Computed values

Ag4 Br1 I1 O1 (#107) by DFT-PBEsol -> density of states within about 0.2 eV of the Fermi level 0.124 states/eV per atom
YNiB$_{2}$ (Amm2), +2.25% uniaxial strain along [100], other dimensions held by DFT-HSE06 -> density of states within about 0.2 eV of the Fermi level 0.333 states/eV per atom, mean Fermi velocity 4.106 10⁵ m/s, energy relative to the unstrained cell 4.248 meV/atom, uniaxial stress, positive in tension 4.322 GPa
Cu$_{8}$Co (I4/mmm), on the lattice of Cu8Al by DFT-PBEsol -> density of states within about 0.2 eV of the Fermi level 0.729 states/eV per atom, spin polarisation near the Fermi level -57.56 %, largest spin moment on one atom 1.201 μB
ScZrNi$_{2}$ (P4/mmm) by DFT-HSE06 -> density of states within about 0.2 eV of the Fermi level 0.643 states/eV per atom, mean Fermi velocity 5.046 10⁵ m/s, shear modulus (Hill average) 46.27 GPa, Young's modulus (Hill average) 122.8 GPa, elastic constant C11 208.5 GPa, elastic constant C12 80.33 GPa